Compound; Case; Method; Remark; Average bond length of 2-fold coordinated F at the negative polar surface [Å]; Mean QTAIM charge of F coordinated by 2 cations at the negative-polarization surface [e]; Average bond length of 2-fold coordinated O at the negative polar surface [Å]; Mean QTAIM charge of O coordinated by 2 cations at the negative-polarization surface [e]; Average bond length of 3-fold coordinated O at the negative polar surface [Å]; Mean QTAIM charge of O coordinated by 3 cations at the negative-polarization surface [e]
free-standing (111) slab of polar orthorhombic (Pca21) Hf₀.₅Zr₀.₅O₂ with 5 cation layers; polar axis c, Hf and Zr in alternate planes, with 1 × (O replaced by N on the positive face and O replaced by F on the negative face) per 45 Å² cell; r2SCAN+rVV10; not checked against measurements; 2.17; -0.78; 1.99; -1.26; 2.15; -1.33